Calculations on Fe3Al2Si (P-3m1) with SevenNet-l3i5 (machine-learned potential) yield a lowest optical phonon at the zone centre (negative if imaginary) of 204.3 cm⁻¹.